Computed values

At the r²SCAN level, ScOsB2 [Pnma] (r²SCAN meta-GGA geometry, axes labelled c, a, b from longest to shortest) shows a ballistic-limit conductance per cross-sectional area, current crossing the (001) plane of 0.233 ×10¹⁵ S/m², a ballistic-limit conductance per cross-sectional area, current crossing the (100) plane of 0.271 ×10¹⁵ S/m², a ballistic-limit conductance per cross-sectional area, current crossing the (010) plane of 0.242 ×10¹⁵ S/m², a ballistic-limit conductance per cross-sectional area, current crossing the (110) plane of 0.263 ×10¹⁵ S/m², a ballistic-limit conductance per cross-sectional area, current crossing the (101) plane of 0.248 ×10¹⁵ S/m² and a ballistic-limit conductance per cross-sectional area, current crossing the (011) plane of 0.235 ×10¹⁵ S/m². At the r2SCAN on r2SCAN+rVV10 geometries level, one H2O molecule in fluorosilicate glass (SiOF) with 7% F (modelled as Si36F8O68) (remark: not checked against measurements; the glass is a bond-switching model) shows an E_sol (most stable site, vs. free gas, < 0 if bound, median of 5 cells) of -0.37 eV. At the RPBE on rescaled r2SCAN geometries level, a free-standing 0.64 nm thick (001) film of RhSi [Pnma] (8 atomic layers, both faces Si-terminated and cut 0.93 Å above the next Rh layer) (remark: this method missed its lab check on elements' work functions) shows a work function of 4.74 eV. At the RPBE//rev-vdW-DF2 level, W(CH3NCH2)(ads) on W(110) (remark: the same calculation in rev-vdW-DF2 missed its lab check) shows an energy of formation from W(s), CH4(g), NH3(g) and H2(g) of 3.11 eV. At the r2SCAN+rVV10 level, Pt_1 on monolayer MoS2 shows a minimum adatom–S distance in the ground-state adsorption geometry of 2.28 angstrom, a vertical distance above the outermost atom of the clean surface, at the minimum-energy site of 1.21 angstrom, a Bader charge q in the most favorable site of 0.09 e and an absolute Hirshfeld spin moment of the adatom at its most stable site of 0.00 Bohr magnetons. At the r2SCAN+rVV10 level, Hf0.5Zr0.5O2:Al,W (12.5 and 6.25 cat%, respectively) in the monoclinic P21/c phase (σ = 0, single SQS configuration, Hf13Zr13Al4W2O64) shows a crystallographic density of 7.659 g cm⁻³ and an effective phonon frequency of the polar modes of 327 cm-1. At the r²SCAN level, an O vacancy holding one H in amorphous Ga-Zn oxide (Ga:Zn = 1:2) (charge 0, with H bonded to Ga at 1.62 Å, Zn at 1.97 Å, and 2.76 Å from the nearest O) (remark: a learned potential made the glass) shows a Bader charge of H of -0.45 e. According to optB88-vdW//r2SCAN+rVV10, the reaction N-H* + HfI4 → N-HfI3* + HI on β-Si3N4(0001) surface terminated with 6.0 OH nm⁻² and 6.0 NH nm⁻² (1.50 nm² periodic slab model) (remark: r2SCAN+rVV10 missed its lab check on barriers; other bonds change too; the saddle may be that of another motion; the slab has a lower form) has a transition-state energy referenced to the reactants at infinite separation of 0.69 eV. According to r2SCAN+rVV10, the reaction O-H* + MoO2Cl2 → O-MoO2Cl* + HCl at a full inhibitor layer of (dimethylamino)trimethylsilane (bound by SiMe3(NMe2) + H* → SiC3H9* + C2H7N; 2.8 per nm²) on amorphous SiO2 with 4.1 OH per nm² (1.45 nm² cell) (remark: not checked against measurements; one patch of a glass that a learned potential made; the slab has a lower form) has a transition-state energy referenced to the reactants at infinite separation of 0.72 eV, a surface reaction barrier starting from the adsorbed state of 1.16 eV, a reaction energy before product desorption, relative to the separated reactants of 0.08 eV and a ΔE, separated reactants → separated products of 0.28 eV. According to RPBE//r2SCAN+rVV10, the reaction Zr* + 4 F* + 3 HCl(g) → Zr vacancy + ZrFCl3(g) + 3 HF(g) at a top Zr atom (originally bonded to 6 F) on β-ZrF4(100) (1.54 nm² cell) (remark: r2SCAN+rVV10 missed its lab check on which materials etch) has an overall reaction energy per atom removed of 1.37 eV. At the RPBE on r2SCAN+rVV10 geometries level, one Ta atom on a free-standing octahedral (1T) PtS2 monolayer missing one S atom from its upper face (remark: the same calculation in r2SCAN+rVV10 missed its lab check; a lower state that displaces an atom of the sheet isn't counted; a site away from the opening is lower) shows a binding strength at the deepest site, measured from the isolated atom (positive if bound) of 7.13 eV. At the HSE06 on r2SCAN geometries level, a Zn atom (bonded to 5 O; 3.70 Å from the defect) at an O vacancy (charge 0; the missing O was bonded to 3 Ga; nearest metals Ga at 1.5 Å, Ga at 1.9 Å, Ga at 2.5 Å, Ga at 3.1 Å and Ga at 3.5 Å) in amorphous Ga-Zn oxide (Ga:Zn = 5:1) (remark: such values missed their lab check; a learned potential made the glass) shows a ⁶⁷Zn quadrupole coupling constant (C_Q) of -22.9 MHz. According to a collision-limit estimate on ωB97M(2)//PBE0-D3(BJ), the gas-phase reaction V(OiPr)4 → V(OiPr)3 + OiPr (remark: not checked against measurements) has a log₁₀ of the upper-bound high-pressure-limit rate coefficient in s⁻¹ at 200 °C of -20.0, a log₁₀ of the upper-bound high-pressure-limit rate coefficient in s⁻¹ at 300 °C of -12.7 and a log₁₀ of the upper-bound high-pressure-limit rate coefficient in s⁻¹ at 400 °C of -7.7. At the LAK on r2SCAN geometries level, a Zn atom (bonded to 4 O at 1.89 to 2.01 Å) in In-Ga-Zn oxide (amorphous, 1:3:6 metal atomic ratio) (sample 4, generated by quenching, no defect introduced) (remark: such values missed their lab check; a learned potential made the glass) shows a ⁶⁷Zn quadrupole coupling constant (C_Q) of -18.9 MHz. At the DLPNO-CCSD(T)/CBS//B3LYP-D4 plus ωB97M-V/SMD solvation level, the aqueous reaction H2O2 + Ge(OH)3(OGe(OH)3) → Ge(OH)3(OOH) + Ge(OH)4 (undissociated molecules at 1 mol/L in pure water, no explicit solvent) (remark: checked against only a few measurements) shows a ΔG of reaction (25 °C) of 13.1 kJ mol⁻¹. At the r2SCAN ΔSCF on r2SCAN+rVV10 geometries level, an O atom (in C2H5O3Zn; bonded to O and Zn) of the adsorbed product of the step O-ZnEt* + O3 → O-Zn(OOOEt)* (earlier: ZnEt2 binds at O-H and loses Et as C2H6) on hydroxylated wurtzite ZnO(0001), with 5.6 bridging OH per nm² (coverage 0.92 per nm²) (remark: not checked against measurements; the slab has an unscreened polarization field; the product may have lower forms) shows an O 1s core-electron binding energy shift (ΔCEBE) relative to O bound to O in an isolated O3 molecule of -6.70 eV, an initial-state term of ΔE_B(O 1s) relative to O bonded to O in gaseous O3 of -4.39 eV and a final-state contribution to the O 1s core-level shift relative to O bonded to O in gas-phase O3 of -2.31 eV. According to ωB97X-D3(BJ), gaseous NiO(OH) (name: hydroxooxonickel) has a harmonic frequency ω_1 (of 6 modes, lowest first) of 140 cm-1, a harmonic frequency ω_2 (of 6 modes, lowest first) of 191 cm-1, a harmonic frequency ω_3 (of 6 modes, lowest first) of 532 cm-1, a harmonic frequency ω_4 (of 6 modes, lowest first) of 656 cm-1, a harmonic frequency ω_5 (of 6 modes, lowest first) of 731 cm-1 and a harmonic frequency ω_6 (of 6 modes, lowest first) of 3923 cm-1. According to r2SCAN+rVV10, a free-standing (110) slab of monoclinic (P21/c) ZrO2 with 8 cation layers (with 1 adsorbed NH3 per face in a 39 Å² surface unit cell) (remark: not checked against measurements) has an out-of-plane distance between metal-ion layers 1 and 2, numbered from each free surface and averaged over the two of 1.278 angstrom, an out-of-plane distance between metal-ion layers 2 and 3, numbered from each free surface and averaged over the two of 2.271 angstrom, an out-of-plane distance between metal-ion layers 3 and 4, numbered from each free surface and averaged over the two of 1.440 angstrom and an out-of-plane distance between metal-ion layers 4 and 5, numbered from each free surface and averaged over the two of 2.186 angstrom. According to transition-state theory on r2SCAN+rVV10, the reaction [C6H5S]* + MoCl5 → Cl* + [C6H5S]MoCl4 at a full inhibitor layer of benzenethiol (bound by PhSH + OH* → C6H5S* + H2O; 2.7 per nm²), less one molecule per cell, on amorphous Al2O3 with 7.2 OH per nm² (1.11 nm² cell, gas at 10 Pa) (remark: not checked against measurements; an unconfirmed saddle; one patch of a glass that a learned potential made; the slab has a lower form; with estimated vibrations) has an activation energy of the reaction from the adsorbed state, from the local Arrhenius slope at 400 °C of 0.62 eV, a log10 A (s⁻¹), reaction from the adsorbed state, 400 °C of 13.2, a log10 of the first-order rate constant for reaction of the adsorbed species, in s⁻¹, at 400 °C of 8.6, a lg(k_rev/s⁻¹), T = 400 °C of 9.4 and a log10 of the reaction probability per surface collision at 400 °C of 0.0. According to DFT-LDA, wurtzite GaN with B on 4.17% of the cation sites ((0001) film at 0% biaxial strain, one quasi-random Ga46B2N48 cell) (remark: not checked against measurements) has a cell parameter a of 3.127 angstrom and a unit-cell parameter c of 5.100 angstrom. At the harmonic transition-state theory on optB88-vdW//rev-vdW-DF2 level, the reaction HF* → F* + H* on Mo(110) precovered with 10.7 F per nm² (1.12 nm² cell) (remark: the same calculation in rev-vdW-DF2 missed its lab check on clean surfaces' barriers; an adsorbed state may be short-lived; the layer has a lower arrangement that the search missed; the layer rearranges into a higher form than its reference, and a lower one may exist) shows a log₁₀ of the forward rate constant k_f (s⁻¹) at 200 °C of 9.3, a log₁₀ of the forward rate constant k_f (s⁻¹) at 300 °C of 10.1 and a log₁₀ of the forward rate constant k_f (s⁻¹) at 400 °C of 10.6. At the r2SCAN+rVV10 level, an unsupported (001) nanosheet comprising 6 cationic layers of t-HfO2 (P42/nmc) (indices based on a 3.6 × 3.6 × 5.2 Å unit cell, bare surfaces) (remark: not checked against measurements) shows a mean bond length of surface oxygen with 2 cation neighbours of 2.01 angstrom, an average Bader charge of 2-fold coordinated surface O of -1.26 e, a mean bond length of surface oxygen with 3 cation neighbours of 2.12 angstrom and an average Bader charge of 3-fold coordinated surface O of -1.32 e. According to r²SCAN, a C₃≡Si• defect near the nitrided SiO2/4H-SiC interface on the (0001) and (000-1) faces (0.7 Å into the 4H-SiC from interface 1, the Si face, (0001), of 4H-SiC against nitrided SiO2, total charge +1, reaction: Si-H → bare Si + H in a nearby bond) (remark: one path at one site in one model; only H's modes are counted, with one too many at the saddle; the same calculation in HSE06 missed its lab check) has a vibrational zero-point term in the forward activation barrier for ¹H of 0.029 eV, a zero-point vibrational energy (ZPVE) correction to the forward barrier height, deuterium case of 0.020 eV, a zero-point contribution to the barrier of the back reaction with hydrogen of 0.008 eV, a zero-point energy correction to the reverse barrier for deuterium of 0.006 eV, a zero-point vibrational energy (ZPVE) correction to the energy of reaction, with H of 0.021 eV and a zero-point vibrational energy (ZPVE) correction to the energy of reaction, deuterium case of 0.015 eV. At the PBEsol ΔSCF on r2SCAN+rVV10 geometries level, an Al atom (bonded to 2 C, and to O and Ru of the surface) of intact adsorbed AlHMe2 on Ru(0001) surface with a 1/4 ML p(2×2) oxygen adlayer in hcp hollow sites (areal coverage of 0.99 per square nanometer) (remark: not checked against measurements; partly dissociated, with a bond stretched by over 18%; at best metastable, as a reacted form is lower) shows a core-level Al 2p3/2 binding-energy shift (relative to Al bonded to H and 2 C in gaseous AlHMe2, after adding the adsorbate-free surface's work function) of -1.93 eV.